DFT results

Formula, Symmetry, Functional, Result
Sr2Ni5B4, C2/m, r²SCAN, per-atom electron population of the occupied Ni(3d) states 8.9; occupied Ni 3d band centre relative to EF -1.95 eV; per-atom electron population of the occupied B(2p) states 2.8; occupied B 2p band centre relative to EF -4.12 eV
MgPt, P4/mmm, r²SCAN, per-atom electron population of the occupied Pt(5d) states 9.4; occupied Pt 5d band centre relative to EF -3.32 eV
FeCoGe4, No. 140, r²SCAN, per-atom electron population of the occupied Fe(3d) states 6.9; occupied Fe 3d band centre relative to EF -2.51 eV; per-atom electron population of the occupied Co(3d) states 8.0; occupied Co 3d band centre relative to EF -2.16 eV; per-atom electron population of the occupied Ge(4s) states 1.5; occupied Ge 4s band centre relative to EF -8.70 eV
Ti4AsSe5, C2/m, r²SCAN, per-atom electron population of the occupied Ti(3d) states 2.8; occupied Ti 3d band centre relative to EF -2.94 eV; per-atom electron population of the occupied As(4s) states 1.6; occupied As 4s band centre relative to EF -12.11 eV; per-atom electron population of the occupied As(4p) states 3.9; occupied As 4p band centre relative to EF -4.16 eV